{"formula": "Al2O3/Al0.25Ga0.75N(0001)", "case": "O vacancy (charge 0; 3.6 Å into the amorphous Al2O3 from the interface at the Ga face (0001) of Al0.25Ga0.75N; nearest its centre are Al at 1.6 Å, Al at 1.7 Å and Al at 2.1 Å) in a stack", "xc": "PBEsol on HSE06 geometries", "remark": "atoms' shifts narrowly missed their lab check; one small model of the interface; the glass has partly ordered", "defect-induced initial-state ΔEB(Al 2p) for one atom at a distance of 1.6 Å from the defect center [eV]": -0.09, "defect-induced initial-state ΔEB(Al 2p) for one atom at a distance of 1.7 Å from the defect center [eV]": 0.18, "defect-induced initial-state ΔEB(Al 2p) for one atom at a distance of 2.1 Å from the defect center [eV]": 0.09, "defect-induced initial-state ΔEB(O 1s) for one atom at a distance of 2.2 Å from the defect center [eV]": 0.30, "mean initial-state O 1s core-electron binding energy shift (ΔCEBE) induced by the defect on 2 atoms lying 2.6 Å from its centre [eV]": 0.07, "defect-induced initial-state ΔEB(Al 2p) for one atom at a distance of 2.8 Å from the defect center [eV]": -0.03}
{"formula": "amorphous Al2O3 on β-Ga2O3(-201)", "case": "O vacancy (charge +1; spin moment 1 μB; 4.4 Å into the amorphous Al2O3 from the interface; nearest its centre are Al at 1.9 Å, Al at 2.0 Å and Al at 2.1 Å) in a stack", "xc": "PBEsol on HSE06 geometries", "remark": "atoms' shifts narrowly missed their lab check; one small model of the interface; the glass has partly ordered", "mean initial-state Al 2p core-electron binding energy shift (ΔCEBE) induced by the defect on 2 atoms lying 3.6 Å from its centre [eV]": 0.29, "defect-induced initial-state ΔEB(O 1s) for one atom at a distance of 3.7 Å from the defect center [eV]": 0.53}
{"formula": "a-Al2O3 on a-InGaZn4O7", "case": "O vacancy (charge +2; 0.1 Å into the amorphous Al2O3 from the interface; nearest its centre are Al at 2.0 Å, Zn at 2.1 Å and O at 2.2 Å) in a stack", "xc": "PBEsol on HSE06 geometries", "remark": "atoms' shifts narrowly missed their lab check; one small model of the interface; includes a wider rearrangement of the stack", "defect-induced initial-state ΔEB(Al 2p) for one atom at a distance of 2.0 Å from the defect center [eV]": 0.85, "defect-induced initial-state ΔEB(Zn 2p) for one atom at a distance of 2.1 Å from the defect center [eV]": 1.41, "defect-induced initial-state ΔEB(O 1s) for one atom at a distance of 2.2 Å from the defect center [eV]": 0.94, "defect-induced initial-state ΔEB(Zn 2p) for one atom at a distance of 2.2 Å from the defect center [eV]": 0.90, "defect-induced initial-state ΔEB(O 1s) for one atom at a distance of 2.4 Å from the defect center [eV]": 0.31, "defect-induced initial-state ΔEB(O 1s) for one atom at a distance of 2.5 Å from the defect center [eV]": 1.44}
{"formula": "a-Al2O3 on a-SiO2", "case": "O vacancy (charge +2; 3.1 Å into the amorphous SiO2 from the interface; nearest its centre are Si at 2.3 Å, O at 2.5 Å and O at 2.6 Å) in a stack", "xc": "PBEsol on HSE06 geometries", "remark": "atoms' shifts narrowly missed their lab check; one small model of the interface; atoms move off their sites", "defect-induced initial-state ΔEB(Al 2p) for one atom at a distance of 3.7 Å from the defect center [eV]": 0.75, "defect-induced initial-state ΔEB(Al 2p) for one atom at a distance of 3.9 Å from the defect center [eV]": 0.87, "defect-induced initial-state ΔEB(Si 2p) for one atom at a distance of 4.0 Å from the defect center [eV]": 1.16, "defect-induced initial-state ΔEB(O 1s) for one atom at a distance of 4.1 Å from the defect center [eV]": 2.64, "defect-induced initial-state ΔEB(Si 2p) for one atom at a distance of 4.2 Å from the defect center [eV]": 0.66}